Calculated properties

crystal	space group	system	method	mean atomic volume [Å³ per atom]
Hf3In2	R-3m	at 2 GPa	DFT (LDA)	20.2
tetragonal LiGa6Al	P4/mmm	at 10 GPa	DFT-r2SCAN	14.7